Simulation summary

Within r²SCAN, Ti3Si (Pm-3m) is found to have a mass density of 4.59 g/cm^3, an E_compound − E_competing phases of 97 meV/atom, a cohesion energy of 5.12 eV per atom and a N(E_F) of 0.84 per eV per atom.